When the (101) facet of lanthanum platinum antimonide (La8Pt17Sb14) in No. 108 is calculated with r2SCAN, the adsorption energy of whole H2S in r2SCAN is -0.84 eV. When the (310) facet of W-Ni-Pt compound W2Ni3Pt4 in No. 12 is calculated with r2SCAN, the adsorption energy of whole H2S in r2SCAN is -1.00 eV.